DFT results

Q: What does DFT (r2SCAN) give for the (001) surface of Hf2IrPd [Cmcm] (8.6 Å film)?
A: The work function is 4.14 eV.

Q: What does vdW-DF-C09 give for a sheet of Mo2ReS5Te [Cm] (1 layer) (remark: doubtful)?
A: The work function is 4.79 eV.

Task: estimate the DFT (PBEsol) result for a (110) film of NiRh4Ir4 (≈11-Å-thick layer with the outermost Ir substituted by Zn, indices in the ordered crystal's lattice basis).
Answer: work function 4.94 eV

Q: What does DFT (PBEsol) give for tetragonal Ni8V(110) surface [I4/mmm] (film 10.4 angstroms in thickness)?
A: The work function is 4.94 eV.

Task: estimate the hybrid DFT (HSE06) result for the (110) surface of Ti5Ru3 [P4/mmm] (4.3 Å film).
Answer: work function 4.25 eV

Task: estimate the DFT (PBEsol) result for tetragonal ZnYMgCa(110) surface [P4mm] (film 5.0 angstroms in thickness).
Answer: work function 3.08 eV

Q: What does DFT (r2SCAN) give for hexagonal AlNiHf(10-10) surface [P-62m] (film 17.7 angstroms in thickness)?
A: The work function is 3.95 eV.

Q: What does r2SCAN+rVV10 give for tetragonal CuTiGeSi(100) surface [P4/nmm] (film 9.0 angstroms in thickness)?
A: The work function is 4.69 eV.

Task: estimate the hybrid DFT (HSE06) result for the (010) surface of Ti3C2N [Immm] (8.5 Å film) (remark: doubtful).
Answer: work function 3.66 eV

Task: estimate the DFT (PBEsol) result for the (001) surface of Fe2Ni5 [C2/c] (12.7 Å film).
Answer: work function 4.49 eV

Q: What does DFT (LDA) give for L12 FeNi3(311) surface (film 6.3 angstroms in thickness)?
A: The work function is 4.59 eV.

Task: estimate the SOGGA result for a (110) film of MgZrZn2 (about 12 Å thick).
Answer: work function 4.32 eV